Computed values

SevenNet-0 (machine-learned potential) run on Pt4 S1 Se3 Te4, two-dimensional structure (remark: doubtful: the cell and its end members may not have kept one structure) finished: mixing enthalpy ΔH_mix with respect to PtSeTe and PtSTe in the same 2D structure = 3.177 meV/atom